Crystal  Symmetry  Method  Remark  Alloy formation enthalpy from the R3̄ parent compounds CoPd₃Se₆ and CoPt₃Se₆ [meV atom⁻¹]
CoPd₂PtSe₆  R3̄, #148  rVV10  doubtful: it includes the strain energy of another functional's geometry  20.19